Compound & Symmetry & Method & Minimum first-shell distance around Ge [Å] & Longest Ge–X distance (X = first-shell neighbor) [Å] \\
\hline
Pb3Ge5Se2Te6 & Cm & r²SCAN & 2.559 & 3.477 \\